Simulation summary

| compound | symmetry | case | theory | remark | result |
|---|---|---|---|---|---|
| amorphous 3:1:2 indium-gallium-zinc oxide | - | O atom (bonded to 3 In and 1 Ga; 3.26 Å from the defect) at an O vacancy (charge +2; the missing O was bonded to 1 In, 1 Ga and 2 Zn; nearest metals Zn at 2.3 Å, In at 2.7 Å, Zn at 2.7 Å, Ga at 2.9 Å and Ga at 3.3 Å) | HSE06 on r2SCAN geometries | such values missed their lab check; a learned potential made the glass | ¹⁷O quadrupole coupling C_Q (eQV_zz/h) 3.64 MHz |
| Al₂O₃ (amorphous, 7.2 surface OH per nm²) | - | surface O atom (bonded to H and 2 Al; donating an H bond to O; 2.5 Å below the adsorbate-free surface's top heavy atom) beside intact adsorbed SiH2, θ = 0.90 nm⁻² | HSE06 ΔSCF on r2SCAN+rVV10 geometries | its lab check passed, but had no case like this; one small patch, and a learned potential made the glass; the surface is metastable, as it has a lower form; at best metastable, as a reacted form is lower; a bond of the surface opens | O 1s binding energy (referenced to the vacuum level of the adsorbate-free surface, calibrated to one measured line) 538.13 eV; O 1s BE shift from the substrate signal 2.14 eV |
| gaseous BCl2(NHtBu) | - | name: (tert-butylamino)dichloroborane | ωB97M-V//ωB97X-D3(BJ) | - | energy of the optimised cation relative to the vertically ionised molecule -0.41 eV |
| a regular Hf-O bond near the interface of orthorhombic Hf0.5Zr0.5O2(100) on amorphous SiO2 | - | 0.2 Å into the orthorhombic Hf0.5Zr0.5O2 from interface 1, total charge 0, reaction: Hf-O + H2 → Hf-H + H-O | HSE06 | one path at one site in one model; not checked against measurements | forward reaction barrier 2.28 eV; barrier height for the reverse reaction 1.88 eV; reaction energy (negative = exothermic) 0.40 eV |
| amorphous In-Zn oxide (In:Zn = 2:1) | - | In atom (neighbours O at 2.08, 2.14, 2.15, 2.16, 2.19 and 2.54 Å; nearest metal In at 3.07 Å; 5.44 Å from the defect) at an O vacancy (charge +1; the missing O was bonded to 4 In; nearest metals In at 2.0 Å, In at 2.3 Å, In at 2.4 Å, In at 2.8 Å and Zn at 3.7 Å) | HSE06 on r2SCAN geometries | not checked against measurements; a learned potential made the glass; the structure isn't a minimum in HSE06; it may ionize in a larger cell; this method's Ga and In couplings were 30 to 70% too small in two measured radicals; the isotropic part lacks core polarization; this form is never the stable one in HSE06 | ¹¹⁵In isotropic hyperfine coupling constant 59.1 MHz; ¹¹⁵In hyperfine interaction along the principal axis of weakest coupling 57.0 MHz; ¹¹⁵In hyperfine coupling tensor principal component (intermediate in magnitude) 57.2 MHz; A_max(¹¹⁵In) (hyperfine principal value of largest magnitude) 63.1 MHz |
| low-density a-InGaZnO₄ (ρ = 4.75 g/cm³) | - | O atom (neighbours Zn at 1.87 Å (which has 3 O), Zn at 1.95 Å (4 O), Ga at 2.04 Å (3 O); 2.96 Å from the defect) at an O vacancy (charge 0; the missing O was bonded to 1 In and 2 Ga; nearest metals Ga at 1.5 Å, In at 1.9 Å, Ga at 2.7 Å, Zn at 3.2 Å and Zn at 3.3 Å), broadened by 1 eV, energy scale aligned to the experimental peak of ZnO | r2SCAN with half a core hole | not checked against measurements; a learned potential made the glass | O K-edge XAS peak cross-section (1st of 5 peaks) 0.95 Mb; O K-edge XANES peak height (absolute cross section, 2nd of 5 peaks) 1.06 Mb; σ_abs at the 3rd of 5 O K-edge peaks 1.04 Mb; σ_peak (O K-edge, peak 4 of 5) 0.45 Mb; σ_peak (O K-edge, peak 5 of 5) 0.47 Mb |
| amorphous 10:1:1 indium-gallium-zinc oxide | - | Ga atom (bonded to 4 O; 2.35 Å from the defect) at interstitial H (charge +1; as a hydroxyl; nearest metals Ga at 2.4 Å, In at 2.6 Å, In at 2.9 Å, In at 3.1 Å and In at 3.3 Å) | LAK on r2SCAN geometries | such values missed their lab check; a learned potential made the glass; includes a lasting rearrangement of the glass | nuclear quadrupole coupling constant C_Q of ⁷¹Ga 18.7 MHz |
| amorphous 1:1:4 indium-gallium-zinc oxide | - | O atom (neighbours Ga at 1.81 Å (which has 3 O), Zn at 1.99 Å (4 O), In at 2.11 Å (6 O); 2.96 Å from the defect) at an O vacancy (charge +1; the missing O was bonded to 1 Ga and 2 Zn; nearest metals Zn at 1.8 Å, Ga at 1.9 Å, Zn at 2.3 Å, Zn at 3.5 Å and Zn at 3.6 Å) | r2SCAN | not checked against measurements; a learned potential made the glass; this form is never the stable one in HSE06 | Fermi contact coupling A_iso of ¹⁷O -54.9 MHz; ¹⁷O HFC tensor principal value of least magnitude -37.1 MHz; principal ¹⁷O hyperfine coupling constant of intermediate magnitude -37.7 MHz; largest-magnitude ¹⁷O A-tensor principal component -89.9 MHz |
| hydrogenated amorphous silicon carbide (SiC:H) with 42% H (modelled as Si40C44H60) | - | one Ar atom, at one cell's lowest site, centred 2.14 Å from the nearest atom of the undisturbed glass, closest contact Ar to H 2.22 Å | r2SCAN on r2SCAN+rVV10 geometries | not checked against measurements; the glass is a bond-switching model | E_sol (vs. free gas, < 0 if bound) 0.60 eV |
| gas-phase silylation reaction ZnCl₂ + SiH₄ → Zn(SiH₃)Cl + HCl | - | - | transition-state theory with Eckart tunneling on CCSD(T)//ωB97X-D3(BJ) | not checked against measurements; its basis overbinds saddles with such heavy atoms, so the barrier is probably too low | log₁₀[k_∞(100 °C)/(cm³ molec⁻¹ s⁻¹)] -33.6; log₁₀[k_∞(200 °C)/(cm³ molec⁻¹ s⁻¹)] -28.9; log₁₀[k_∞(300 °C)/(cm³ molec⁻¹ s⁻¹)] -25.8; log₁₀[k_∞(400 °C)/(cm³ molec⁻¹ s⁻¹)] -23.6 |
| gas-phase reaction AlMe2(StBu) → AlMe2 + StBu | - | - | r2SCAN-D4//PBE0-D3(BJ) | not checked against measurements | bond-breaking enthalpy at 298 K 371.3 kJ mol⁻¹ |
| low quartz (SiO₂) | - | V(Si)-S(O) complex, net charge 0 e | r2SCAN | such values missed their lab check | initial-state shift in O 1s core-electron binding energy (ΔCEBE) from its perfect-crystal value, for a single atom 1.5 Å from the defect center 1.51 eV; initial-state shift in O 1s core-electron binding energy (ΔCEBE) from its perfect-crystal value, for a single atom 1.8 Å from the defect center 1.64 eV; initial-state shift in Si 2p core-electron binding energy (ΔCEBE) from its perfect-crystal value, for a single atom 2.0 Å from the defect center 0.61 eV; initial-state shift in O 1s core-electron binding energy (ΔCEBE) from its perfect-crystal value, for a single atom 2.0 Å from the defect center -0.81 eV; initial-state shift in O 1s core-electron binding energy (ΔCEBE) from its perfect-crystal value, for a single atom 2.8 Å from the defect center -0.68 eV; initial-state shift in O 1s core-electron binding energy (ΔCEBE) from its perfect-crystal value, for a single atom 3.0 Å from the defect center -0.39 eV |
| Ge migration along the Σ9 (221)[11̄0] symmetrical tilt grain boundary in fcc Cu | - | - | r2SCAN | this method missed its lab check | segregation energy relative to the most stable site in bulk Cu (negative = favourable) -0.24 eV |
| sulfur on Al sites in the Al₃Sc(111) / Ta-terminated WC-type TaN(0001) coincidence interface | - | Γ = 1/0.87 atoms/nm², 1:4 interface supercell, twisted by 0°, TaN lattice strained -1.6% and -1.6% | RPBE | the same calculation in r2SCAN missed its lab check; an idealized interface, with no sites tried inside the TaN; the conductor would break within itself first | change in ideal work of separation per segregant atom, Rice-Wang thermodynamic model, segregant on the Al₃Sc fracture surface (negative if embrittling) -1.41 eV |
| SiHF on Ni/Si-terminated NiSi(111) | - | - | rev-vdW-DF2 | - | d_min(Si_ads-Si_surf) 2.38 Å; fluorine–silicon bond length in the adsorbate 1.62 Å; silicon–hydrogen bond length in the adsorbate 1.50 Å |
| bare Ru(0001) | - | reaction Ru(PhEt)(Et-chd) → Ru(PhEt)* + Et-chd* (Ru(PhEt)(Et-chd) = (1-ethyl-1,4-cyclohexadiene)(ethylbenzene)ruthenium), 1.01 nm² cell, gas at 10 Pa | transition-state theory on optB88-vdW//r2SCAN+rVV10 | r2SCAN+rVV10 missed its lab check on sticking probabilities; a higher saddle may lie on the way; crowded by its periodic images; the adsorbed molecule has a nearly broken bond | log10 of the site-normalized net reaction rate in s⁻¹ at 150 °C, with competing channels neglected 1.9; log10 of the site-normalized net reaction rate in s⁻¹ at 250 °C, with competing channels neglected 3.9; log10 of the site-normalized net reaction rate in s⁻¹ at 350 °C, with competing channels neglected 4.1; log10 of the site-normalized net reaction rate in s⁻¹ at 450 °C, with competing channels neglected 4.0 |
| HfO₂ in space group Pca2₁ (No. 29) | - | coherent with the (011) plane of the polar phase at -3% biaxial strain, in its own most stable orientation | r2SCAN+rVV10 | - | Bader charge of Hf (average) 2.72 e; Bader charge of O (average) -1.36 e |
| monoclinic (P21/c) ZrO₂ supercell with 12.5 La atoms per 100 cation sites and 3.12 compensating vacancies per 100 O sites, with the dopants filling consecutive cation planes stacked along [001] of the polar phase | - | fully relaxed Zr₂₈La₄O₆₂ supercell | LDA | not checked against measurements | calculated energy band gap (counting any defect levels) 3.68 eV |
| monoclinic (P21/c) Hf0.5Zr0.5O2 with Te on 12.5% of the cation sites | - | stress-free, one quasi-random Hf14Zr14Te4O64 cell | PBEsol | not checked against measurements | energy relative to the polar orthorhombic Pca2_1 phase -54.9 meV per formula unit |
| 1L H-MoSTe (Te-Mo-S, Te side down) on 1L WSe₂ in the AbA BaB configuration | - | sites labeled bottom to top, uppercase for anions and lowercase for cations, strained to the same lattice parameter | rev-vdW-DF2 in Quantum ESPRESSO on VASP's geometries | not checked against measurements; a Janus layer's step is sensitive to this code's pseudopotentials | electrostatic potential difference (vacuum above minus vacuum below) -1337.1 mV |
| amorphous 1:3:2 indium-gallium-zinc oxide | - | In atom (neighbours O at 2.05, 2.11, 2.13 and 2.29 Å; nearest metal Ga at 2.90 Å; 4.99 Å from the defect) with the most spin in its sphere at an O vacancy (charge +1; the missing O was bonded to 2 Ga and 1 Zn; nearest metals Zn at 2.0 Å, Ga at 2.3 Å, Ga at 2.4 Å, Ga at 3.0 Å and In at 3.4 Å) | r2SCAN | not checked against measurements; a learned potential made the glass; this method's Ga and In couplings were 30 to 70% too small in two measured radicals; the isotropic part lacks core polarization; this form is never the stable one in HSE06 | ¹¹⁵In isotropic hyperfine coupling constant 2488 MHz; ¹¹⁵In hyperfine interaction along the principal axis of weakest coupling 2432 MHz; ¹¹⁵In hyperfine coupling tensor principal component (intermediate in magnitude) 2440 MHz; A_max(¹¹⁵In) (hyperfine principal value of largest magnitude) 2594 MHz |
| gas-phase dissociative electron attachment e⁻ + C5Me5 → C10H14 (SMILES C=C1C(C)=C(C)C(C)=C1C) + H⁻ | - | parent molecule: pentamethylcyclopentadienyl radical | ωB97M-V//ωB97X-D3(BJ) | not checked against measurements | thermochemical threshold E_th(0 K) 1.45 eV |
| slab model of the orthorhombic Pbcn Hf₀.₅Zr₀.₅O₂ (100) surface (free-standing, 6 cation layers) | - | indices in the a, b, c = 4.9, 5.7, 5.2 Å setting, Hf/Zr alternating plane by plane, after adsorption of 2 H₂O per side per 30 Å² cell | r2SCAN on r2SCAN+rVV10 geometries | not checked against measurements; sensitive to the arrangement of H | abs. face-to-face vacuum-level offset 0.00 eV |
| amorphous In-Ga-Zn oxide (In:Ga:Zn = 4:2:3) | - | O atom (bonded to 2 In and 1 Zn; to 3 In without the defect; 1.58 Å from the defect) at interstitial H (charge -1; as a hydroxyl; nearest metals In at 2.6 Å, In at 2.7 Å, In at 2.8 Å, In at 2.8 Å and Zn at 3.1 Å) | r2SCAN | such values missed their lab check; a learned potential made the glass; it may ionize in a larger cell; metals trap two of the electrons, and in HSE06 such forms are almost never as stable as charge +1; includes a lasting rearrangement of the glass | ¹⁷O quadrupole coupling C_Q (eQV_zz/h) 2.95 MHz; η_Q 0.24 |
| diamond cubic Si | Fd-3m | S on Si's site next to Sn on Si's site, net spin 0 μB at charge +2 and 1 μB at charge +1 | DD-r2SCAN | - | (2+/1+) defect level above the top of the valence band 0.54 eV; (2+/1+) defect level below the bottom of the conduction band 0.61 eV |
| wurtzite AlN | - | Hᵢ-V(Al) complex, charge +1, spin 3/2, about Cs symmetry, nucleus: Al with 4 N at 1.87 to 1.89 Å, 1.89 Å from the atom with the most spin, mean of 2 alike | PBEsol on HSE06 geometries | a state with opposed spins is lower; the ground state is unsure | ²⁷Al nuclear quadrupole coupling constant (NQCC) 3.99 MHz; net spin within the atom's Voronoi cell 0.002 electrons |
| SiO₂/4H-SiC(112̄0) | - | Si dangling bond (backed by three C) with added F (charge 0; 0.2 Å into the 4H-SiC from the interface; nearest its centre are F at 0.8 Å, Si at 0.8 Å and C at 2.2 Å) in a stack | PBEsol on HSE06 geometries | atoms' shifts narrowly missed their lab check; one small model of the interface | defect-induced initial-state ΔE_B(C 1s) for one atom at a distance of 3.0 Å from the defect center 0.00 eV; initial-state O 1s BE shift due to the defect for the atom with the lower of 2 distinct values 3.1 Å from its center -0.11 eV; initial-state O 1s BE shift due to the defect for the atom with the higher of 2 distinct values 3.1 Å from its center -0.05 eV; initial-state ΔBE(Si 2p) due to the defect (avg. of 2 atoms, 3.2 Å from defect center) 0.03 eV; defect-induced initial-state ΔE_B(C 1s) for one atom at a distance of 3.2 Å from the defect center -0.03 eV; defect-induced initial-state ΔE_B(O 1s) for one atom at a distance of 3.5 Å from the defect center -0.01 eV |
| O solute at an interstitial site of the Σ27 (1 4̄ 1)/(1̄1 4̄ 5) asymmetric boundary in fcc Rh, 35.4° | - | site ranked 2 of 146 by stability with a machine-learned interatomic potential (1 = most stable), 1.09 solute atoms/nm² | r2SCAN + Landauer transport | this method missed its lab check on pure metals' clean boundaries | excess specific resistance relative to the clean boundary 0.025 fΩ m²; AR 0.470 fΩ m²; average probability that an electron coming from the (1 4̄ 1) grain is reflected 52.7 %; average probability that an electron coming from the (1̄1 4̄ 5) grain is reflected 52.3 %; Landauer conductance per unit area 1.118 ×10¹⁵ S/m² |
| IrO₂ | P4₂/mnm, No. 136 | Ru(Ir) | RPBE on r2SCAN geometries | not checked against measurements | defect formation energy of dissolved Ru, chemical potentials fixed by bulk Ru and bulk Ir -0.82 eV |
| the gas-phase dissociative ionization e⁻ + GaMe(nBu) → Ga(nBu)⁺ + CH3 + 2 e⁻ | - | - | B2GP-PLYP-D3(BJ)//ωB97X-D3(BJ) | not checked against measurements | thermochemical threshold E_th(0 K) 8.58 eV |
| the aqueous cleavage of the Si-C bond of Si(CH2SiH3)F2-CH2SiH3 (a cluster model of SiC or SiCO) by water | - | 3 further explicit waters, in pure water, direct path with no adduct | LC-ωPBE-D3(BJ)/SMD//B3LYP-D4 | this method missed its lab check; the change with temperature is unreliable | log10 k (Eyring, per bond, k in s⁻¹, 80 °C, pure water) -13.7; log10 k (Eyring, per bond, k in s⁻¹, 160 °C, pure water) -10.5 |
| gaseous WFCl2 | - | name: dichlorofluorotungsten | PBE0-D3(BJ)//ωB97X-D3(BJ) | not checked against measurements | vertical ionization energy 8.63 eV; EA_v 1.22 eV |